{"compound": "gaseous PMe2(NiPr2)", "system": "name: (diisopropylamino)dimethylphosphine", "method": "ωB97X-D3(BJ)", "distance from the phosphorus centre to a ligand carbon atom [angstrom]": 1.840, "distance between P and N [angstrom]": 1.691, "C-P-C bond angle [°]": 99, "∠C–P–N [°]": 104}